Calculated properties

DFT-LDA gives In$_{2}$BAl$_{2}$N$_{5}$ (R3m) a m$_{h}$* (harmonic average over directions) of 0.558 m_0.